According to PBEsol ΔSCF on r2SCAN+rVV10 geometries, a C atom (in C6H15HfO3; bonded to 3 H and C; one of 3 alike) of the adsorbed product of the step O-H* + Hf(OEt)4 → O-Hf(OEt)3* + EtOH on hydroxylated α-cristobalite SiO2(101) (single silanols, 4.9 OH/nm²) (surface coverage 0.61 nm⁻²) (remark: not checked against measurements; the product may have lower forms) has a core-level C 1s binding-energy shift (relative to C bonded to 3 H and C in gaseous Hf(OEt)4) of -0.38 eV. At the DFT (PBEsol) level, a Sn substitutional in hcp Ru (space group P6_3/mmc) (remark: this method missed its lab check) shows a hydrostatic strain-induced shift in formation energy at ΔV/V = -1.5% of 189 meV, a hydrostatic strain-induced shift in formation energy at ΔV/V = +1.5% of -186 meV, a change in defect formation energy at -2% biaxial strain in the (001) plane of 271 meV, a change in defect formation energy at +2% biaxial strain in the (001) plane of -270 meV, a formation energy relative to the unstrained crystal at -1% strain under [100] uniaxial stress of 46 meV and a formation energy relative to the unstrained crystal at +1% strain under [100] uniaxial stress of -51 meV.